Calculated properties

When hexagonal MgYPd (space group P-62m, No. 189) is calculated with HSE, the calculated VBM–CBM gap is 0.00 eV. When manganese replacing vanadium in trigonal Ta<sub>2</sub>VMoC<sub>2</sub> (space group P3m1, No. 156) (sublattice concentration 1/4) is calculated with r2SCAN+rVV10 (remark: doubtful: it includes the strain energy of another functional's geometry), the ΔE<sub>sub</sub> is 1.62 eV. We ran GGA-PBEsol on the (101) tetragonal Ba<sub>2</sub>La<sub>4</sub>Sb<sub>3</sub>O<sub>2</sub> surface (space group I4/mmm, No. 139) (4.8 Å thick film) and found that its electron work function is 2.40 eV. When the (100) monoclinic CoPdNi surface (space group C2/m, No. 12) (10.6 Å thick film) is calculated with HSE (remark: doubtful: it includes the strain energy of another functional's geometry), the E<sub>surf</sub> is 1.35 J/m². We ran HISS on CoRh3Te4Br4 (space group R3m) (remark: doubtful: it includes the strain energy of another functional's geometry) and found that its energy of mixing ΔE<sub>mix</sub> (reference states: CoTeBr and RhTeBr, both in space group R3m) is 2.026 meV/atom. When zinc replacing mercury (next to 1 S and 3 Se) in monoclinic Hg<sub>3</sub>SSe<sub>2</sub> (space group Cm, No. 8) (sublattice concentration 1/18) is calculated with PBE0-1/3, the calculated maximum gap around the Fermi energy is 1.300 eV and the calculated energy gap between occupied and unoccupied states is 1.300 eV. When the (11-20) surface of RhCoPt2 (space group R-3m) (4.0 Å film) is calculated with GGA-PBEsol, the mean nearest-neighbour distance is 2.504 angstrom, the distance between the top and bottom atomic planes of the slab is 2.610 angstrom and the shortest interatomic distance is 2.267 angstrom. We ran MACE-MPA-0 (machine-learned potential) on orthorhombic TiCoIr (space group Imma, No. 74) (remark: doubtful: the cell and its end members may not have kept one structure) and found that its energy of mixing ΔE<sub>mix</sub> (reference states: TiCo<sub>2</sub> and TiIr<sub>2</sub>, both in space group Fd-3m) is -115.5 meV/atom.